Within DD-PBE0 on HSE06 geometries, a fluorine–fluorine defect pair (F_O–F_O) in m-zirconia (charge +1, spin 1/2, on the O site with 3 Zr at a mean 2.09 Å and the O site with 3 Zr at a mean 2.09 Å, about C1 symmetry, nucleus: Zr with 5 O at 2.11 to 2.20 Å and 2 F at 2.21 Å, with the most spin) (remark: not checked against measurements) is found to have a quadrupolar coupling constant of ⁹¹Zr of -36.8 MHz.

Within DD-PBE0 on HSE06 geometries, a gold-on-hafnium substitution in ordered Hf0.5Zr0.5O2 (space group Pc) (polar orthorhombic phase, Hf and Zr in alternate (001) planes, charge 0, spin 1/2, about C1 symmetry, nucleus: Zr with 7 O at 2.02 to 2.26 Å, 2.13 Å from the atom with the most spin) (remark: not checked against measurements) is found to have a quadrupolar coupling constant of ⁹¹Zr of -31.3 MHz.